DFT results

Y$_{3}$ScC$_{2}$Se$_{2}$ (space group P3m1)
functional: PET-MAD-S 1.6 (machine-learned potential)
minimum optical phonon frequency ω$_{min}$ at the Γ point (imaginary modes negative): 77.48 1/cm

BaIrP (barium iridium phosphide) (space group Cmce), (001) facet, 15.4 Å film
functional: HSE06
calculated band gap: 0.0 eV

K$_{2}$MnI$_{5}$ (potassium manganese iodide) (space group I4mm), (100) facet, 4.2 Å film
functional: TM
ionisation energy: 5.7 eV

antiperovskite Ba3SnO (space group Pm-3m)
functional: MACE-MPA-0 (machine-learned potential)
longitudinal acoustic velocity (polycrystalline average): 3.641 km/s
S-wave velocity of the polycrystalline material: 2.100 km/s
θ$_{D}$^el: 216.1 K